{"compound": "α-cristobalite SiO2(101) with 4.9 single silanols per nm²", "system": "reaction O-H* + Y(MeCp)3 → O-Y(MeCp)2* + MeCpH (first ligand exchange), 1.63 nm² cell", "method": "HSE06-D3(BJ)//r2SCAN+rVV10", "remark": "r2SCAN+rVV10 missed its lab check on barriers", "forward reaction barrier from the adsorbed state [eV]": 0.64, "relative energy of the transition state (zero = separated reactants) [eV]": -0.81, "reverse activation energy from the adsorbed products [eV]": 0.87, "overall reaction barrier, maximum energy rise from any state to a subsequent state, including product desorption [eV]": 0.76}
{"compound": "Si(100)-(2×1) saturated with coadsorbed NH₂ and H (one of each per dimer, NH₂ in a same-side arrangement along the row)", "system": "etch step (*Si)2(*SiH)Si(NH2) + HF(g) + H2O(g) → (*Si)2(*SiH)SiF + H2O(g) + NH3(g) (HF replacing NH2, with H2O as the proton's relay), 1.18 nm² supercell", "method": "HSE06-D3(BJ)//r2SCAN+rVV10 with a CCSD(T) cluster correction", "remark": "r2SCAN+rVV10 missed its lab check on barriers", "ΔE‡ relative to the adsorbed reactants [eV]": 0.75, "transition state energy E_TS referenced to the free reactants [eV]": -0.46, "reverse activation energy relative to the adsorbed products [eV]": 1.03, "effective barrier (largest energy rise from an earlier to a later state along the pathway, including desorption) [eV]": 0.75}